DFT results

Task: estimate the DFT-r2SCAN result for an In atom (bonded to 5 O; to 6 O without the defect; 2.38 Å from the defect) at an O vacancy (charge +2; the missing O was bonded to 2 In and 1 Zn; nearest metals In at 2.2 Å, In at 2.4 Å, Zn at 2.6 Å, Zn at 3.7 Å and Zn at 3.7 Å) in amorphous InGaZnO4 of low density (5.53 g/cm³) (remark: not checked against measurements; a learned potential made the glass; without the cell's charged background, about 0.2 eV higher per unit of positive charge; with the core hole its sign may differ).
Answer: In 1s binding energy shift without final-state effects, relative to the In average in the defect-free film 0.49 eV and In 1s BE shift (initial state only, same atom, defective minus pristine) 0.63 eV